Relaxed structures from a DFT study of C on O's site next to La on Hf's site in HfZrO4 (Pc)

They can include metastable forms and reference structures, such as a clean host or a free molecule. Learned potentials proposed many of the starting structures, and made any amorphous part.

A periodic cell (CHf23LaO95Zr24, charge +1), relaxed in HSE06:
144
Lattice="-5.2703 -10.0914 5.0721 -5.2277 5.0457 -10.1443 5.2845 -5.0457 -10.1443" pbc="T T T"
Zr -0.115 -1.203 -17.753
O -1.371 -4.876 -16.459
O -1.356 0.164 -16.487
O -0.674 -2.188 -15.929
Hf -2.434 -6.206 -15.174
Hf 0.207 -3.865 -15.19
Hf -2.416 -1.179 -15.209
O -3.787 -0.155 -13.954
O -3.808 -5.219 -13.934
O -1.185 -4.852 -13.933
O -1.206 0.27 -13.944
O -4.536 -7.919 -13.391
O -1.889 -7.216 -13.393
O -4.506 -2.851 -13.428
O 0.719 -2.882 -13.381
O -1.878 -2.149 -13.41
Zr -2.759 -8.899 -12.697
Zr 2.497 -3.834 -12.668
Zr -0.127 -1.167 -12.689
Zr -2.784 1.176 -12.655
Zr -5.38 -6.24 -12.616
Zr -0.138 -6.176 -12.645
Zr -2.775 -3.849 -12.632
O -1.354 -9.893 -11.488
O -3.988 -10.304 -11.442
O -3.926 -5.333 -11.402
O 1.258 -5.224 -11.393
O -1.352 -4.83 -11.378
O 3.876 -4.849 -11.402
O -3.984 -0.122 -11.446
O -1.359 0.214 -11.407
O -6.019 -2.052 -10.981
O -3.306 -7.943 -10.867
O -0.684 -7.223 -10.859
O -3.282 -2.782 -10.923
O -0.642 -2.146 -10.852
O -3.328 2.188 -10.866
O -5.992 -7.249 -10.804
O 1.955 -2.86 -10.847
Hf -2.424 -11.274 -10.196
Hf -5.05 -8.947 -10.194
Hf 0.211 -8.909 -10.159
Hf -2.408 -1.169 -10.16
Hf -2.414 -6.226 -10.129
Hf 2.834 -6.22 -10.145
Hf 0.207 -3.862 -10.132
Hf -5.083 1.166 -10.131
La -5.207 -3.895 -9.911
O -3.831 -10.346 -8.916
O -1.192 -9.915 -8.924
O 1.465 -5.243 -8.877
O -1.126 -4.883 -8.853
O 4.076 -4.88 -8.876
O -3.822 -0.202 -8.891
O -6.465 0.146 -8.866
O -1.185 0.199 -8.869
O -3.649 -5.307 -8.691
O -7.05 -2.348 -8.465
O -4.488 -8.041 -8.398
O -1.876 -2.182 -8.374
O -1.924 -12.241 -8.348
O 0.73 -7.941 -8.342
O -1.873 -7.281 -8.335
O 3.353 -7.238 -8.338
O 0.74 -2.877 -8.324
O -4.547 2.15 -8.329
O -7.133 -6.879 -8.193
C -6.658 -5.485 -8.16
O -4.43 -2.846 -7.977
Zr -2.735 -8.986 -7.661
Zr -0.161 -11.234 -7.607
Zr 2.481 -8.914 -7.598
Zr -0.125 -6.261 -7.601
Zr 2.5 -3.899 -7.629
Zr -8.217 -3.805 -7.641
Zr -0.152 -1.205 -7.619
Zr -2.779 1.184 -7.613
Zr -2.674 -3.841 -7.526
Zr -5.4 -1.163 -7.55
Zr -4.954 -6.476 -7.312
O -6.683 -5.047 -6.75
O -3.987 -10.265 -6.342
O 1.234 -10.284 -6.32
O -1.388 -9.898 -6.325
O -9.302 -5.216 -6.336
O 1.248 -5.247 -6.332
O -1.337 -4.878 -6.296
O -4.017 -0.186 -6.317
O -1.402 0.195 -6.343
O -3.929 -5.146 -6.174
O -3.428 -7.777 -5.953
O -0.699 -12.278 -5.809
O 1.92 -7.903 -5.799
O -0.716 -7.251 -5.78
O -8.591 -2.864 -5.783
O 1.919 -2.897 -5.808
O -5.986 -2.198 -5.759
O -0.687 -2.186 -5.806
O -3.336 2.171 -5.786
O -5.966 -7.259 -5.659
O -3.218 -2.849 -5.631
Hf 0.161 -13.959 -5.052
Hf -2.419 -11.284 -5.052
Hf -7.738 -6.241 -5.081
Hf 0.188 -3.89 -5.075
Hf -5.057 -8.973 -5.041
Hf 0.195 -8.925 -5.048
Hf -2.399 -6.215 -5.029
Hf -4.958 -3.739 -4.982
Hf -2.422 -1.117 -5.037
O -6.452 -4.854 -3.999
O -3.814 -10.273 -3.812
O -1.185 -9.917 -3.77
O -9.088 -5.231 -3.824
O -1.183 -4.849 -3.784
O -3.838 -0.178 -3.789
O -1.231 0.227 -3.801
O -3.803 -5.22 -3.733
O -1.909 -12.299 -3.272
O -4.538 -7.917 -3.269
O -7.218 -7.184 -3.251
O -1.92 -7.248 -3.299
O 0.784 -2.816 -3.302
O -4.544 -2.849 -3.199
O -1.898 -2.148 -3.228
Zr -5.41 -6.206 -2.592
Zr -2.788 -8.91 -2.52
Zr -0.15 -6.233 -2.535
Zr -2.759 -3.846 -2.502
Zr -0.182 -1.165 -2.531
O -4.091 -10.283 -1.281
O -1.555 -10.029 -1.244
O -4.031 -5.241 -1.248
O -1.404 -4.772 -1.245
O -5.986 -7.216 -0.779
O -3.356 -7.927 -0.713
O -3.343 -2.859 -0.701
O -0.699 -2.169 -0.703
Hf -5.137 -8.903 -0.05
Hf -2.612 -11.305 -0.047
Hf -2.466 -6.199 -0.029
O -3.963 -10.26 1.218
O -3.843 -5.248 1.289
O -4.623 -7.867 1.76

A periodic cell (CHf23LaO95Zr24, charge -1), relaxed in HSE06:
144
Lattice="-5.2703 -10.0914 5.0721 -5.2277 5.0457 -10.1443 5.2845 -5.0457 -10.1443" pbc="T T T"
Zr -0.11 -1.196 -17.749
O -1.379 -4.863 -16.464
O -1.37 0.127 -16.492
O -0.673 -2.198 -15.925
Hf -2.433 -6.22 -15.178
Hf 0.203 -3.872 -15.192
Hf -2.425 -1.18 -15.207
O -3.815 -5.208 -13.951
O -3.781 -0.144 -13.952
O -1.2 0.256 -13.951
O -1.185 -4.849 -13.928
O -4.514 -7.922 -13.408
O -1.911 -7.207 -13.368
O 0.727 -2.872 -13.393
O -4.519 -2.843 -13.441
O -1.88 -2.159 -13.411
Zr -2.746 -8.909 -12.651
Zr -5.383 -6.239 -12.674
Zr -0.142 -6.204 -12.653
Zr 2.491 -3.858 -12.67
Zr -0.138 -1.164 -12.693
Zr -2.777 1.25 -12.661
Zr -2.784 -3.854 -12.639
O -4.005 -10.293 -11.416
O -1.375 -9.904 -11.379
O -3.93 -5.352 -11.425
O 1.256 -5.229 -11.395
O -1.357 -4.823 -11.377
O 3.888 -4.846 -11.406
O -3.988 -0.103 -11.448
O -1.372 0.213 -11.422
O -6.017 -7.333 -10.963
O -6.009 -2.021 -10.98
O 1.948 -2.865 -10.863
O -3.288 -2.779 -10.94
O -0.649 -2.146 -10.852
O -3.318 2.209 -10.85
O -3.307 -7.94 -10.823
O -0.694 -7.221 -10.846
Hf -5.064 -8.922 -10.176
Hf -2.426 -1.161 -10.175
Hf -2.429 -11.278 -10.143
Hf 0.196 -8.908 -10.134
Hf -2.428 -6.206 -10.125
Hf 2.842 -6.217 -10.143
Hf 0.205 -3.861 -10.133
Hf -5.072 1.18 -10.138
La -5.252 -3.916 -9.936
O -3.824 -10.316 -8.891
O -1.176 -9.928 -8.878
O 1.474 -5.23 -8.877
O -1.128 -4.879 -8.858
O 4.095 -4.876 -8.879
O -3.827 -0.206 -8.893
O -6.461 0.148 -8.868
O -1.195 0.198 -8.88
C -6.632 -5.529 -8.681
O -3.66 -5.271 -8.707
O -7.045 -2.359 -8.453
O -4.546 -7.983 -8.36
O -1.896 -2.179 -8.376
O -1.907 -12.266 -8.325
O 0.728 -7.934 -8.331
O -1.884 -7.268 -8.333
O 3.353 -7.236 -8.339
O 0.727 -2.875 -8.321
O -4.549 2.147 -8.318
O -7.183 -6.886 -8.225
O -4.451 -2.851 -7.973
Zr -0.123 -11.29 -7.609
Zr -2.756 -8.946 -7.635
Zr 2.487 -8.915 -7.6
Zr -0.132 -6.251 -7.606
Zr -8.038 -3.97 -7.604
Zr 2.51 -3.886 -7.613
Zr -0.171 -1.195 -7.63
Zr -2.778 1.174 -7.606
Zr -2.702 -3.836 -7.514
Zr -5.409 -1.172 -7.545
Zr -5.154 -6.332 -7.401
O -4.005 -10.277 -6.349
O 1.234 -10.285 -6.329
O -1.392 -9.909 -6.346
O 1.233 -5.284 -6.334
O -9.265 -5.237 -6.334
O -1.347 -4.88 -6.304
O -4.017 -0.185 -6.319
O -1.408 0.182 -6.338
O -3.945 -5.181 -6.204
O -6.607 -4.815 -6.202
O -3.39 -7.845 -5.871
O -0.69 -12.281 -5.799
O 1.925 -7.91 -5.8
O -0.722 -7.249 -5.794
O 1.912 -2.971 -5.795
O -8.574 -2.858 -5.771
O -0.705 -2.199 -5.812
O -3.334 2.172 -5.776
O -5.979 -7.268 -5.69
O -5.95 -2.13 -5.708
O -3.266 -2.882 -5.615
Hf 0.206 -13.955 -5.063
Hf -2.427 -11.275 -5.085
Hf -5.064 -8.956 -5.067
Hf 0.186 -8.923 -5.075
Hf 0.187 -3.903 -5.08
Hf -7.676 -6.197 -5.038
Hf -2.429 -6.218 -5.046
Hf -5.073 -3.834 -5.019
Hf -2.441 -1.152 -5.043
O -3.828 -10.284 -3.831
O -1.197 -9.915 -3.834
O -9.074 -5.227 -3.8
O -1.202 -4.851 -3.793
O -3.846 -0.188 -3.791
O -1.241 0.216 -3.804
O -3.828 -5.239 -3.744
O -6.442 -4.857 -3.736
O -1.928 -12.296 -3.31
O -4.562 -7.922 -3.275
O -1.925 -7.234 -3.3
O 0.731 -2.847 -3.273
O -7.2 -7.207 -3.21
O -4.578 -2.866 -3.187
O -1.913 -2.143 -3.22
Zr -2.803 -8.9 -2.57
Zr -5.405 -6.228 -2.513
Zr -0.153 -6.211 -2.54
Zr -2.796 -3.843 -2.524
Zr -0.174 -1.158 -2.537
O -1.537 -10.019 -1.372
O -4.1 -10.263 -1.307
O -1.418 -4.752 -1.251
O -4.032 -5.23 -1.231
O -3.345 -7.92 -0.738
O -5.974 -7.224 -0.705
O -3.351 -2.849 -0.695
O -0.694 -2.155 -0.692
Hf -2.586 -11.281 -0.151
Hf -5.102 -8.915 -0.002
Hf -2.455 -6.202 -0.02
O -3.969 -10.309 1.214
O -3.834 -5.247 1.291
O -4.54 -7.922 1.8

A periodic cell (CHf23LaO95Zr24, charge -3), relaxed in HSE06:
144
Lattice="-5.2703 -10.0914 5.0721 -5.2277 5.0457 -10.1443 5.2845 -5.0457 -10.1443" pbc="T T T"
Zr -0.111 -1.173 -17.743
O -1.364 -4.846 -16.458
O -1.38 0.122 -16.51
O -0.68 -2.204 -15.936
Hf -2.409 -6.221 -15.209
Hf 0.199 -3.879 -15.211
Hf -2.425 -1.188 -15.226
O -3.797 -5.225 -13.958
O -3.826 -0.212 -13.953
O -1.169 0.15 -13.971
O -1.172 -4.86 -13.937
O -4.49 -7.92 -13.427
O -1.883 -7.207 -13.383
O -4.544 -2.885 -13.41
O 0.717 -2.885 -13.394
O -1.901 -2.185 -13.403
Zr -2.744 -8.904 -12.668
Zr -5.375 -6.221 -12.698
Zr -0.123 -6.222 -12.672
Zr -2.768 -3.866 -12.661
Zr 2.493 -3.861 -12.691
Zr -0.135 -1.184 -12.677
Zr -2.778 1.136 -12.641
O -4 -10.287 -11.393
O -1.369 -9.892 -11.384
O -3.96 -5.293 -11.401
O 1.266 -5.232 -11.416
O -1.361 -4.85 -11.403
O 3.884 -4.859 -11.422
O -4.036 -0.197 -11.388
O -1.386 0.163 -11.393
O -5.853 -7.37 -11.042
O 1.941 -2.861 -10.884
O -3.288 -2.841 -10.908
O -0.679 -2.181 -10.86
O -3.244 -7.945 -10.842
O -0.657 -7.206 -10.844
O -5.944 -2.154 -10.814
O -3.327 2.157 -10.819
Hf 2.847 -6.221 -10.156
Hf 0.206 -3.868 -10.155
Hf -2.431 -11.255 -10.144
Hf -5.032 -8.916 -10.133
Hf 0.201 -8.913 -10.143
Hf -2.427 -6.214 -10.141
Hf -5.104 -3.935 -10.099
Hf -2.443 -1.193 -10.133
Hf -5.062 1.175 -10.125
O -3.809 -10.307 -8.864
O -1.188 -9.899 -8.887
O -3.719 -5.183 -8.869
O 1.454 -5.236 -8.907
O -1.151 -4.856 -8.877
O 4.101 -4.886 -8.906
O -3.798 -0.158 -8.875
O -6.43 0.221 -8.861
O -1.18 0.2 -8.866
C -6.436 -4.787 -8.756
O -4.488 -7.902 -8.395
O 0.721 -2.858 -8.381
O -1.919 -12.26 -8.34
O 0.723 -7.919 -8.322
O -1.897 -7.221 -8.33
O 3.34 -7.216 -8.338
O -4.451 -2.775 -8.339
O -1.887 -2.167 -8.343
O -4.552 2.174 -8.312
O -7.192 -2.052 -8.244
O -7.054 -7.381 -8.077
Zr -0.139 -11.256 -7.614
Zr -2.797 -8.893 -7.621
Zr 2.501 -8.91 -7.598
Zr -5.428 -6.154 -7.574
Zr -0.145 -6.243 -7.622
Zr -7.959 -3.887 -7.608
Zr 2.495 -3.893 -7.647
Zr -2.768 -3.846 -7.6
Zr -5.397 -1.182 -7.602
Zr -0.146 -1.177 -7.618
Zr -2.777 1.184 -7.588
O -1.404 -9.899 -6.358
O -4.031 -10.27 -6.342
O 1.234 -10.285 -6.341
O 1.222 -5.392 -6.344
O -9.263 -5.262 -6.286
O -3.987 -5.194 -6.303
O -1.382 -4.862 -6.326
O -4.035 -0.175 -6.324
O -1.446 0.173 -6.328
O -6.652 -4.845 -6.177
O 1.841 -3.113 -5.925
O -0.702 -12.286 -5.817
O 1.939 -7.95 -5.766
O -3.339 -7.897 -5.803
O -0.726 -7.247 -5.787
O -3.331 -2.848 -5.772
O -5.94 -2.174 -5.761
O -0.69 -2.187 -5.79
O -3.342 2.185 -5.761
O -8.579 -2.847 -5.715
O -5.948 -7.208 -5.618
Hf 0.227 -13.952 -5.07
Hf -2.438 -11.26 -5.095
Hf -5.071 -8.905 -5.054
Hf 0.178 -8.925 -5.084
Hf -2.451 -6.22 -5.07
Hf 0.177 -3.935 -5.093
Hf -2.45 -1.173 -5.068
Hf -7.699 -6.239 -5.034
Hf -5.077 -3.878 -5.047
O -1.204 -9.933 -3.875
O -3.814 -10.28 -3.819
O -9.075 -5.236 -3.77
O -3.821 -5.225 -3.791
O -1.209 -4.878 -3.778
O -3.851 -0.2 -3.805
O -1.278 0.216 -3.813
O -6.444 -4.849 -3.734
O -1.925 -12.285 -3.307
O -4.549 -7.902 -3.267
O -1.934 -7.225 -3.261
O 0.757 -2.82 -3.342
O -1.915 -2.176 -3.257
O -7.21 -7.199 -3.182
O -4.546 -2.873 -3.233
Zr -2.781 -8.917 -2.524
Zr -0.174 -6.264 -2.497
Zr -5.406 -6.228 -2.525
Zr -2.777 -3.87 -2.519
Zr -0.164 -1.15 -2.542
O -1.294 -9.816 -1.396
O -4.167 -10.135 -1.337
O -4.043 -5.222 -1.256
O -1.425 -4.858 -1.24
O -3.351 -7.88 -0.726
O -5.994 -7.211 -0.721
O -3.338 -2.855 -0.715
O -0.715 -2.196 -0.723
Hf -5.118 -8.876 0.026
Hf -2.454 -6.238 0.044
La -2.541 -11.322 0.065
O -3.835 -5.175 1.257
O -4.054 -10.163 1.372
O -4.542 -7.802 1.754

A periodic cell (CHf23LaO95Zr24, charge +1), relaxed in DD-r2SCAN (20.5% exact exchange):
144
Lattice="-5.2573 -10.0683 5.0593 -5.2122 5.0342 -10.1186 5.2723 -5.0342 -10.1186" pbc="T T T"
Zr -0.114 -1.199 -17.711
O -1.36 -4.858 -16.419
O -1.346 0.167 -16.448
O -0.668 -2.178 -15.876
Hf 0.206 -3.858 -15.153
Hf -2.41 -1.174 -15.172
Hf -2.429 -6.187 -15.135
O -3.809 -5.215 -13.901
O -1.19 -4.834 -13.903
O -3.784 -0.158 -13.922
O -1.21 0.274 -13.914
O -4.504 -2.855 -13.383
O -1.882 -2.134 -13.366
O -4.535 -7.915 -13.343
O -1.899 -7.186 -13.346
O 0.708 -2.887 -13.337
Zr -2.749 -8.882 -12.668
Zr -0.126 -1.165 -12.658
Zr -5.367 -6.226 -12.585
Zr -0.137 -6.166 -12.617
Zr -2.767 -3.843 -12.601
Zr 2.491 -3.827 -12.637
Zr -2.772 1.176 -12.626
O -1.344 -9.867 -11.457
O -3.97 -10.285 -11.415
O -3.909 -5.325 -11.375
O 1.261 -5.216 -11.366
O -1.342 -4.816 -11.351
O 3.872 -4.833 -11.374
O -3.965 -0.125 -11.417
O -1.347 0.22 -11.381
O -3.267 -2.78 -10.884
O -5.996 -2.033 -10.943
O -3.294 -7.931 -10.825
O -5.974 -7.229 -10.757
O -0.679 -7.204 -10.821
O 1.952 -2.859 -10.806
O -0.638 -2.136 -10.811
O -3.316 2.179 -10.826
Hf -2.419 -11.248 -10.171
Hf -5.037 -8.931 -10.17
Hf 0.208 -8.892 -10.137
Hf -2.408 -6.212 -10.105
Hf 2.823 -6.205 -10.123
Hf 0.203 -3.857 -10.109
Hf -2.404 -1.161 -10.137
Hf -5.071 1.162 -10.107
La -5.195 -3.882 -9.887
O -3.829 -10.331 -8.899
O -1.196 -9.888 -8.905
O 1.45 -5.239 -8.86
O 4.054 -4.862 -8.859
O -3.824 -0.213 -8.872
O -6.458 0.155 -8.85
O -1.193 0.207 -8.852
O -1.132 -4.866 -8.835
O -3.644 -5.304 -8.673
O -4.488 -8.039 -8.367
O -7.037 -2.33 -8.437
O -1.928 -12.203 -8.316
O 0.718 -7.935 -8.313
O -1.877 -7.257 -8.304
O 3.333 -7.21 -8.309
O 0.726 -2.883 -8.293
O -1.886 -2.164 -8.343
O -4.546 2.132 -8.297
O -7.121 -6.853 -8.15
C -6.638 -5.456 -8.124
O -4.434 -2.858 -7.928
Zr -0.161 -11.207 -7.588
Zr -2.727 -8.97 -7.642
Zr 2.474 -8.894 -7.581
Zr -0.125 -6.247 -7.584
Zr 2.491 -3.893 -7.613
Zr -8.195 -3.79 -7.614
Zr -0.154 -1.2 -7.601
Zr -2.773 1.179 -7.594
Zr -2.665 -3.835 -7.507
Zr -5.388 -1.156 -7.533
Zr -4.94 -6.465 -7.296
O -6.653 -5.017 -6.709
O 1.237 -10.264 -6.305
O -3.97 -10.248 -6.325
O -1.379 -9.872 -6.307
O -9.271 -5.207 -6.319
O 1.25 -5.239 -6.317
O -1.327 -4.867 -6.283
O -4 -0.192 -6.302
O -1.393 0.196 -6.328
O -3.909 -5.14 -6.164
O -3.42 -7.766 -5.926
O -0.697 -12.245 -5.781
O 1.915 -7.888 -5.772
O -0.712 -7.232 -5.753
O -8.569 -2.859 -5.752
O 1.916 -2.894 -5.783
O -0.686 -2.179 -5.782
O -3.325 2.16 -5.758
O -5.972 -2.183 -5.73
O -5.948 -7.234 -5.629
O -3.207 -2.852 -5.597
Hf -7.721 -6.222 -5.069
Hf 0.185 -3.883 -5.065
Hf 0.156 -13.929 -5.038
Hf -2.416 -11.257 -5.039
Hf -5.045 -8.954 -5.029
Hf 0.192 -8.907 -5.035
Hf -2.394 -6.201 -5.017
Hf -4.956 -3.741 -4.988
Hf -2.419 -1.115 -5.026
O -6.451 -4.83 -3.986
O -3.815 -10.258 -3.804
O -1.194 -9.886 -3.762
O -9.077 -5.228 -3.818
O -1.191 -4.829 -3.782
O -3.837 -0.186 -3.785
O -1.234 0.232 -3.797
O -3.807 -5.218 -3.735
O -1.915 -12.26 -3.253
O -1.926 -7.219 -3.279
O 0.776 -2.814 -3.29
O -4.537 -7.912 -3.249
O -7.211 -7.157 -3.232
O -4.551 -2.858 -3.192
O -1.904 -2.13 -3.208
Zr -5.399 -6.192 -2.588
Zr -2.783 -8.892 -2.513
Zr -0.151 -6.212 -2.532
Zr -2.76 -3.838 -2.507
Zr -0.182 -1.16 -2.525
O -4.078 -10.265 -1.276
O -4.016 -5.233 -1.25
O -1.553 -10.01 -1.238
O -1.397 -4.752 -1.249
O -5.968 -7.197 -0.764
O -3.343 -7.913 -0.698
O -3.336 -2.856 -0.694
O -0.694 -2.158 -0.688
Hf -2.608 -11.284 -0.042
Hf -5.124 -8.885 -0.05
Hf -2.463 -6.178 -0.034
O -3.955 -10.238 1.214
O -3.843 -5.243 1.279
O -4.623 -7.859 1.766

A periodic cell (CHf23LaO95Zr24, charge -1), relaxed in DD-r2SCAN (20.5% exact exchange):
144
Lattice="-5.2573 -10.0683 5.0593 -5.2122 5.0342 -10.1186 5.2723 -5.0342 -10.1186" pbc="T T T"
Zr -0.105 -1.189 -17.712
O -1.356 0.13 -16.457
O -1.363 -4.846 -16.43
O -0.664 -2.187 -15.878
Hf 0.206 -3.863 -15.161
Hf -2.415 -1.173 -15.175
Hf -2.424 -6.2 -15.146
O -3.812 -5.202 -13.926
O -1.188 -4.827 -13.904
O -3.775 -0.148 -13.926
O -1.201 0.262 -13.927
O -4.507 -7.913 -13.371
O 0.72 -2.874 -13.355
O -4.513 -2.846 -13.402
O -1.881 -2.141 -13.373
O -1.913 -7.175 -13.33
Zr -5.367 -6.222 -12.652
Zr -0.133 -1.159 -12.668
Zr -2.735 -8.886 -12.626
Zr -0.138 -6.185 -12.629
Zr -2.774 -3.845 -12.616
Zr 2.489 -3.848 -12.645
Zr -2.762 1.251 -12.639
O -3.984 -10.271 -11.394
O -1.361 -9.875 -11.358
O -3.91 -5.342 -11.404
O 1.263 -5.218 -11.373
O -1.344 -4.806 -11.355
O 3.888 -4.827 -11.383
O -3.965 -0.104 -11.424
O -1.357 0.22 -11.401
O -5.999 -7.315 -10.937
O -3.269 -2.775 -10.908
O -5.982 -2 -10.948
O -3.291 -7.924 -10.788
O -0.685 -7.198 -10.812
O 1.948 -2.86 -10.83
O -0.64 -2.132 -10.816
O -3.303 2.203 -10.816
Hf -5.049 -8.902 -10.158
Hf -2.418 -1.151 -10.157
Hf -2.42 -11.247 -10.126
Hf 0.198 -8.887 -10.117
Hf -2.419 -6.188 -10.106
Hf 2.836 -6.198 -10.125
Hf 0.207 -3.851 -10.114
Hf -5.056 1.178 -10.12
La -5.234 -3.898 -9.921
O -3.819 -10.297 -8.879
O -1.178 -9.897 -8.868
O 1.465 -5.221 -8.864
O 4.078 -4.854 -8.866
O -3.825 -0.214 -8.879
O -6.45 0.16 -8.856
O -1.199 0.209 -8.869
O -1.128 -4.858 -8.844
C -6.613 -5.511 -8.669
O -3.65 -5.262 -8.694
O -7.028 -2.34 -8.432
O -1.9 -2.159 -8.351
O -1.908 -12.224 -8.3
O -4.541 -7.972 -8.337
O 0.721 -7.925 -8.308
O -1.882 -7.239 -8.309
O 3.338 -7.204 -8.314
O 0.719 -2.877 -8.295
O -4.544 2.132 -8.292
O -7.171 -6.867 -8.201
O -4.449 -2.857 -7.933
Zr -0.12 -11.26 -7.598
Zr -2.746 -8.925 -7.625
Zr 2.483 -8.892 -7.589
Zr -0.127 -6.232 -7.594
Zr -8.013 -3.958 -7.591
Zr 2.507 -3.875 -7.6
Zr -0.168 -1.187 -7.62
Zr -2.768 1.173 -7.594
Zr -2.688 -3.827 -7.5
Zr -5.392 -1.164 -7.534
Zr -5.139 -6.312 -7.388
O -3.985 -10.255 -6.34
O 1.241 -10.262 -6.321
O -1.378 -9.879 -6.339
O 1.24 -5.272 -6.325
O -9.231 -5.226 -6.324
O -1.334 -4.866 -6.295
O -3.996 -0.187 -6.309
O -1.394 0.188 -6.33
O -3.925 -5.169 -6.196
O -6.58 -4.8 -6.196
O -3.377 -7.828 -5.852
O -0.683 -12.245 -5.778
O 1.925 -7.893 -5.779
O -0.714 -7.226 -5.772
O 1.913 -2.967 -5.772
O -8.546 -2.853 -5.751
O -0.698 -2.188 -5.793
O -3.32 2.165 -5.755
O -5.958 -7.242 -5.667
O -5.929 -2.115 -5.683
O -3.248 -2.878 -5.587
Hf 0.205 -13.923 -5.058
Hf -2.421 -11.244 -5.081
Hf -5.05 -8.934 -5.062
Hf 0.186 -8.902 -5.071
Hf 0.187 -3.892 -5.074
Hf -7.656 -6.177 -5.033
Hf -2.422 -6.2 -5.039
Hf -5.057 -3.823 -5.016
Hf -2.433 -1.144 -5.037
O -3.826 -10.265 -3.832
O -1.203 -9.88 -3.836
O -9.058 -5.22 -3.8
O -1.206 -4.829 -3.795
O -3.841 -0.192 -3.792
O -1.242 0.226 -3.805
O -3.825 -5.231 -3.746
O -6.432 -4.834 -3.739
O -1.931 -12.254 -3.301
O -4.557 -7.912 -3.264
O -1.927 -7.202 -3.285
O 0.721 -2.848 -3.261
O -7.189 -7.176 -3.197
O -4.575 -2.868 -3.174
O -1.916 -2.122 -3.205
Zr -2.794 -8.879 -2.571
Zr -5.39 -6.209 -2.516
Zr -0.149 -6.189 -2.543
Zr -2.787 -3.831 -2.529
Zr -0.17 -1.152 -2.537
O -1.528 -9.994 -1.376
O -4.082 -10.239 -1.312
O -1.405 -4.731 -1.259
O -4.013 -5.217 -1.237
O -3.328 -7.903 -0.73
O -5.952 -7.2 -0.698
O -3.337 -2.844 -0.688
O -0.687 -2.141 -0.681
Hf -2.577 -11.255 -0.157
Hf -5.086 -8.895 -0.01
Hf -2.449 -6.18 -0.03
O -3.963 -10.291 1.2
O -3.83 -5.24 1.276
O -4.535 -7.912 1.799
